Simulation summary

- LiZnP [F-43m], -1.5% uniaxial strain along [001]: PET-MAD-S 1.6 (machine-learned potential) energy relative to the unstrained cell 1.311 meV/atom, uniaxial stress, positive in tension -1.789 GPa